{"formula": "bare (111)-oriented iridium surface", "case": "surface Ir atom (bonded to 9 Ir, and to S of the adsorbate; 0.1 Å above the adsorbate-free surface's top heavy atom) beside intact adsorbed EtSH, coverage 0.98 × 10¹⁴ cm⁻²", "xc": "PBEsol ΔSCF on r²SCAN+rVV10 geometries", "remark": "its lab check passed, but had no case like this", "core-level Ir 4f7/2 binding energy (from the Fermi level, calibrated to one measured line) [eV]": 60.67, "core-level Ir 4f7/2 binding-energy shift (relative to the substrate's own line) [eV]": -0.14}